First-principles data

Compound & Symmetry & Theory & Result \\
\hline
SnSiO4 & C2/m & r²SCAN & calculated band gap 3.4 eV \\
HfTa3O8 & C2/m & PBE & density of states within about 0.4 eV of the Fermi level 0.434 states/eV per atom \\